DFT results

Crystal & Symmetry & Case & experimental value & Method & Remark & Bulk modulus B [GPa] \\
\hline
Pb4C3Ge & Amm2 & - & - & PET-MAD-S 1.6 (machine-learned potential) & - & 63 \\
Nb5Al2C3 & R-3m & - & - & PET-OMAD-S (machine-learned potential) & - & 173 \\
ZrC & Fm-3m, no. 225 & lattice parameters set to ZrN values & unstrained ZrC (Fm-3m): bulk modulus = 220 GPa (single crystal, 298 K) & SevenNet-0 (machine-learned potential) & - & 326 \\
MoNi & P-6m2, no. 187 & - & - & SevenNet-0 (machine-learned potential) & doubtful: the cell is unstable against strain in DFT & 233 \\
LiCl & F-43m, no. 216 & - & LiCl (rocksalt, Fm-3m): bulk modulus = 29.8 GPa (298 K, isothermal, from compiled compressibilities) & DFT-PBEsol & - & 26 \\
ordered GaP0.6As0.4 & R3m, no. 160 & - & - & PET-MAD-S 1.6 (machine-learned potential) & - & 72 \\
fluorite-type MgF2 & - & - & MgF2 (P42/mnm): bulk modulus = 99.1 GPa & DFT-PBE & - & 106 \\
ZnHf & Pm-3m, no. 221 & - & - & WC & - & 128 \\
B2 AuY & Pm-3m, no. 221 & - & - & PET-OMAD-S (machine-learned potential) & - & 89 \\
NiAs2O6 & P-31m, no. 162 & - & - & r2SCAN+rVV10 & - & 186 \\
InScYN3 & Cmcm, no. 63 & - & - & PET-OMat-S+D3(BJ) (machine-learned potential) & - & 172 \\
Bi3Pd4Sb & P-6m2, no. 187 & - & - & MACE-MPA-0 (machine-learned potential) & - & 85 \\
NbSiC2 & P3m1, no. 156 & - & - & MACE-MPA-0 (machine-learned potential) & - & 136 \\
GaAlPN & Pm, no. 6 & - & - & DFT-PBEsol & - & 120 \\
zinc-blende AlN & - & - & AlN (wurtzite, P63mc): bulk modulus = 210 GPa (300 K) & PET-OMAD-S+D3(BJ) (machine-learned potential) & - & 201 \\
CuAu-ordered InGaSb2 & P-4m2 & - & - & DFT-PBEsol & - & 47 \\